Simulation summary

r2SCAN predicts that the Mössbauer signal from 121Sb nuclei in hafnium indium antimonide Hf2InSb3 [P-4m2] has an average isomer shift relative to InSb of 0.65 mm/s.